DFT results

- In2TeS in R-3m, No. 166, at 1 gigapascals: DFT (PBE) atomic volume 26.5 Å³ per atom